First-principles data

Crystal  Space group  Case  Method  Result
CoMoNb2  P4/mmm  -  SCAN+rVV10  density of states N(E) averaged over approximately EF ± 0.2 eV 0.519 states/eV per atom; average vF 4.372 10⁵ m/s; near-EF spin polarization 48.97 %; highest spin moment of any atom 1.541 μ_B
HCdOF  -  (010) film, about 11 Å thick (on the ordered crystal's own axes)  mTASK  calculated smallest direct gap 4.391 eV
Zr6B3N2  C2/m  -  AM05  density of states N(E) averaged over approximately EF ± 0.4 eV 0.454 states/eV per atom
InAl3Mo2Sc  Fmm2  -  HSE06  longitudinal acoustic velocity (polycrystalline average) 6.569 km/s; aggregate shear-wave velocity VS 3.813 km/s; Debye temperature from elastic constants 487.9 K
copper indium telluride (CuInTe2)  Pmn21  neutral copper self-interstitial, calculated in a cell of 32 atoms  r²SCAN  calculated energy gap between occupied and unoccupied states 0.000 eV
Ga3AlIn2P4As2  C2  -  PET-OMAD-S (machine-learned potential)  longitudinal acoustic velocity (polycrystalline average) 5.061 km/s; aggregate shear-wave velocity VS 2.760 km/s; Debye temperature from elastic constants 323.8 K
VMo4  R-3m  (0001) surface, 17.9 Å film  r²SCAN  work function Φ 3.9 eV
YBiO2I2  -  sheet  r²SCAN  lattice constant a 3.970 Å; out-of-plane distance between the outermost atoms 6.084 Å